Calculated properties

Formula, Symmetry, Functional, Remark, net magnetization [μB/atom]
TcSi23O47F, "P1, No. 1", DFT-r2SCAN, the magnetic order is undecided, 0.1